Calculated properties

r²SCAN on r²SCAN+rVV10 geometries predicts that the adsorbed product of the step AlCl3 → AlCl2* + Cl* on adsorbate-free Pt (111) facet (surface coverage 0.94 nm⁻²) (remark: the program warned about the relaxation's electronic state; the product may have lower forms) has a Φ (with adsorbate) of 5.92 eV.
r²SCAN on r²SCAN+rVV10 geometries predicts that the adsorbed product of the step BCl3 → BCl2* + Cl* on TiN(100) (clean surface) (surface coverage 0.86 nm⁻²) (remark: the product may have lower forms) has a Φ (with adsorbate) of 4.20 eV.
r²SCAN on r²SCAN+rVV10 geometries predicts that intact adsorbed C2H2 on adsorbate-free Cu (111) facet (surface coverage 1.14 nm⁻²) has a Φ (with adsorbate) of 4.39 eV.
r²SCAN on r²SCAN+rVV10 geometries predicts that the adsorbed product of the step ZnEt2 → ZnEt* + Et* on adsorbate-free Pd (111) facet (surface coverage 0.95 nm⁻²) (remark: the product may have lower forms) has a Φ (with adsorbate) of 4.75 eV.